Within DD-r²SCAN, the Co$_\text{i}$ defect in monoclinic hafnium oxide [#14] (net spin 1 μB at charge -2 and 0 μB at charge -3) (remark: one charge is never the lowest (negative U); may be a broken-symmetry spin state) is found to have a ΔQ (-2/-3) of 2.90 amu^½ Å and a maximum atomic displacement between charge states -2 and -3 of 0.15 Å.
The Mn$_\text{Si}$ defect in β-silicon nitride (net spin 2 μB at charge +1 and 3 μB at charge 0) was studied in HISS, where its ΔQ (+1/0) equals 1.10 amu^½ Å and its maximum atomic displacement between charge states +1 and 0 equals 0.11 Å.
Within DD-r²SCAN, the Pt$_\text{Ga}$ defect in wurtzite gallium nitride (net spin 3 μB at charge 0 and 2 μB at charge -1) is found to have a ΔQ (0/-1) of 3.92 amu^½ Å and a maximum atomic displacement between charge states 0 and -1 of 0.25 Å.
interstitial hydrogen near the interface between amorphous Al$_2$O$_3$ and bixbyite In$_2$O$_3$(001) (4.9 Å into the amorphous Al2O3 from interface 2, bonded to 1 O at charge +1, bonded to 2 Al at charge -1) was studied in HSE06 (remark: one site in one model; one charge is only metastable; this method missed its lab check; includes rebonding), where its ΔQ (+1/0) equals 10.1 amu^½ Å.
the H interstitial near the amorphous HfO$_2$/monolayer WSe$_2$ interface (0.3 Å into the monolayer WSe2 from interface 1, bonded to 1 O at charge +1, bonded to 1 Hf at charge -1) was studied in HSE06+D3(BJ) (remark: one site in one model; its depth differs with its charge; this method missed its lab check; includes rebonding), where its ΔQ (+1/-1) equals 7.3 amu^½ Å.
The Te$_\text{O}$ defect in beta-gallium oxide (on the O site with 3 Ga neighbours at a mean 1.91 Å, net spin 0 μB at charge +6 and 1 μB at charge +5, in a metastable form at charge +6) was studied in DD-r²SCAN (remark: it has rearranged away from the named sites; the same atoms are lower as another defect; one charge is never the lowest (negative U); an unsure charge correction), where its ΔQ (+6/+5) equals 3.91 amu^½ Å and its maximum atomic displacement between charge states +6 and +5 equals 0.48 Å.
Within HSE06, the Ca$_\text{Si}$ defect in 4H-silicon carbide (on the quasi-cubic site of Si, net spin 2 μB at charge 0 and 1 μB at charge -1) (remark: the spin is unsure) is found to have a ΔQ (0/-1) of 1.09 amu^½ Å and a maximum atomic displacement between charge states 0 and -1 of 0.11 Å.
Within HSE06, the C$_\text{i}$ defect in alpha-alumina (net spin 1 μB at charge +1 and 0 μB at charge 0, in a metastable form at charge 0) (remark: one charge is never the lowest (negative U)) is found to have a ΔQ (+1/0) of 5.11 amu^½ Å and a maximum atomic displacement between charge states +1 and 0 of 0.99 Å.
The C$_\text{N}$ defect in wurtzite aluminum nitride [#186] (net spin 2 μB at charge +1 and 1 μB at charge 0) was studied in HISS, where its ΔQ (+1/0) equals 1.38 amu^½ Å and its maximum atomic displacement between charge states +1 and 0 equals 0.16 Å.
Within HSE06, the Ge$_\text{i}$ defect in c-silicon (net spin 1 μB at charge +1 and 0 μB at charge 0, in a metastable form at charge +1) (remark: one charge is never the lowest (negative U)) is found to have a ΔQ (+1/0) of 4.49 amu^½ Å and a maximum atomic displacement between charge states +1 and 0 of 0.59 Å.
Within r2SCAN, the Li$_\text{i}$ defect in low quartz (silica) (net spin 1 μB at charge 0 and 0 μB at charge -1) (remark: one charge is never the lowest (negative U)) is found to have a ΔQ (0/-1) of 11.45 amu^½ Å and a maximum atomic displacement between charge states 0 and -1 of 1.47 Å.
The S$_\text{O}$ defect in IGZO (InGaZnO$_4$) [#10] (with its cations ordered, on the O site with 1 Ga + 3 In neighbours at a mean 2.15 Å, net spin 1 μB at charge +5 and 0 μB at charge +4, in a metastable form at charge +4) was studied in r2SCAN (remark: it has rearranged away from the named sites; one charge is never the lowest (negative U); an unsure charge correction; one charge would lose its carrier to a band), where its ΔQ (+5/+4) equals 2.69 amu^½ Å and its maximum atomic displacement between charge states +5 and +4 equals 0.31 Å.